DFT results

We ran r2SCAN on an isolated sheet of Nb2WS5Se [Cm] (2 monolayers) and found that its N(E) within ~0.2 eV of E_F is 0.615 states/eV per atom.